Compound & Space group & Case & Method & Diagonal element of the isotropic on-site force-constant matrix of N [eV/Å²] \\
\hline
zinc-blende AlAs & F-43m & N on As's site, neutral & r2SCAN & 11.3 \\